Computed values

r²SCAN predicts that Ce1 Co1 In5 (space group P4/mmm, No. 123) has a CIELAB lightness of 82, an a* coordinate in CIELAB color space of -1, a CIELAB b* (+ yellow, − blue) of 2 and a CIELAB chroma C* of 2.

r²SCAN predicts that La2Ni4AgSi3 (space group P-4m2) has a CIELAB lightness of 77, an a* coordinate in CIELAB color space of -2, a CIELAB b* (+ yellow, − blue) of 8 and a CIELAB chroma C* of 8.

r²SCAN predicts that In1 Nb3 Ti4 (space group P4/mmm, No. 123) has a CIELAB lightness of 80, an a* coordinate in CIELAB color space of 2, a CIELAB b* (+ yellow, − blue) of 8 and a CIELAB chroma C* of 8.

r²SCAN gives Bi2 Pd7 (space group P4₂/mnm, No. 136) a CIELAB lightness of 82, an a* coordinate in CIELAB color space of 1, a CIELAB b* (+ yellow, − blue) of 3 and a CIELAB chroma C* of 3.

r²SCAN predicts that AuRhSnS3 (space group Cmcm) has a CIELAB lightness of 70, an a* coordinate in CIELAB color space of 2, a CIELAB b* (+ yellow, − blue) of 3 and a CIELAB chroma C* of 4.

r²SCAN predicts that Mg1 Y2 Zn6 (space group P3̄m1, No. 164) has a CIELAB lightness of 80, an a* coordinate in CIELAB color space of 6, a CIELAB b* (+ yellow, − blue) of 4 and a CIELAB chroma C* of 7.

r²SCAN predicts that CuAlTiS4 (space group Imma) has a CIELAB lightness of 59, an a* coordinate in CIELAB color space of 9, a CIELAB b* (+ yellow, − blue) of 6 and a CIELAB chroma C* of 10.

r²SCAN gives Ag2 Ca1 Zn2 (space group I4/mmm, No. 139) a CIELAB lightness of 93, an a* coordinate in CIELAB color space of 0.00, a CIELAB b* (+ yellow, − blue) of 2 and a CIELAB chroma C* of 2.

r²SCAN predicts that La3 Ni4 (space group Immm, No. 71) has a CIELAB lightness of 82, an a* coordinate in CIELAB color space of 0.00, a CIELAB b* (+ yellow, − blue) of 4 and a CIELAB chroma C* of 4.

r²SCAN predicts that Mg1 Pd4 Sc3 (space group I4/mmm, No. 139) has a CIELAB lightness of 70, an a* coordinate in CIELAB color space of 9, a CIELAB b* (+ yellow, − blue) of 10 and a CIELAB chroma C* of 13.

r²SCAN gives Ag2 Mg8 Ru1 (space group C2/m, No. 12) a CIELAB lightness of 85, an a* coordinate in CIELAB color space of -1, a CIELAB b* (+ yellow, − blue) of -1 and a CIELAB chroma C* of 1.

r²SCAN predicts that Nb5V2Mo4 (space group C2/m) has a CIELAB lightness of 82, an a* coordinate in CIELAB color space of -1, a CIELAB b* (+ yellow, − blue) of 3 and a CIELAB chroma C* of 3.

r²SCAN predicts that Ge1 La2 Pd2 Sb1 (space group P6̄m2, No. 187) has a CIELAB lightness of 66, an a* coordinate in CIELAB color space of 9, a CIELAB b* (+ yellow, − blue) of -2 and a CIELAB chroma C* of 9.

r²SCAN gives Ga1 In1 O1 Sc4 (space group Cmcm, No. 63) a CIELAB lightness of 74, an a* coordinate in CIELAB color space of 4, a CIELAB b* (+ yellow, − blue) of 4 and a CIELAB chroma C* of 5.

r²SCAN predicts that Rh2 Ta1 V1 (space group P4/mmm, No. 123) has a CIELAB lightness of 79, an a* coordinate in CIELAB color space of 2, a CIELAB b* (+ yellow, − blue) of -2 and a CIELAB chroma C* of 3.

r²SCAN predicts that L12 Pt₃Zn (space group Pm3̄m, No. 221) has a CIELAB lightness of 86, an a* coordinate in CIELAB color space of -6, a CIELAB b* (+ yellow, − blue) of 4 and a CIELAB chroma C* of 7.